At the PBEsol level, Pd2Te3 in R-3c, #167 shows a bulk elastic modulus of 87 GPa.